DFT results

When a C atom (in CO; bonded to O, and to 3 Cu of the surface) of reacted Fe(CO)5 (split into C4FeO4 (on Cu) and CO (on Cu)) on bare Cu(111) surface (surface concentration Γ = 1.14 nm⁻²) is calculated with r2SCAN ΔSCF on r2SCAN+rVV10 geometries (remark: not checked against measurements; other products may be lower), the core-level C 1s binding-energy shift (relative to C bonded to O and Fe in gaseous Fe(CO)5, a mean over 5 such atoms, after adding the adsorbate-free surface's work function) is -3.45 eV, the initial-state part of the C 1s shift (relative to C bonded to O and Fe in gaseous Fe(CO)5, a mean over 5 such atoms, after adding the adsorbate-free surface's work function) is -0.01 eV and the final-state (screening) part of the C 1s shift (relative to C bonded to O and Fe in gaseous Fe(CO)5, a mean over 5 such atoms, after adding the adsorbate-free surface's work function) is -3.44 eV.